Computed values

Within GGA-PBE, the (100) surface of VTaO4 in Cmmm (6.6 Å film) is found to have a mean NN distance of 1.890 Å, a film thickness measured between the outermost atomic centers of 6.085 Å and a separation of the closest pair of atoms of 1.795 Å.
Within GGA-PBEsol, a two-dimensional structure of Br6Cl2Ta3 is found to have a mean NN distance of 2.542 Å, a vertical distance between the top and bottom atoms of 3.571 Å, a lattice parameter a of 6.897 Å, an average distance d_avg from Br to the 2 nearest atoms of 2.602 Å and an average distance d_avg from Cl to the 2 nearest atoms of 2.539 Å.
Within GGA-PBE, As2CoNi(10-10) in P-3m1, trigonal (9.4 Å thick layer) is found to have a mean NN distance of 2.349 Å, a film thickness measured between the outermost atomic centers of 8.071 Å and a separation of the closest pair of atoms of 2.294 Å.
Pb4Se3SnTe2(11-20) in R3m, rhombohedral (6.7 Å thick layer) was studied in GGA-PBE, where its mean NN distance equals 2.837 Å, its film thickness measured between the outermost atomic centers equals 4.618 Å and its separation of the closest pair of atoms equals 2.550 Å.